Simulation summary

PBE run on Zr4PtZn (space group #12) (remark: doubtful: it includes the strain energy of another functional's geometry) finished: enthalpy of formation = -0.44 eV atom⁻¹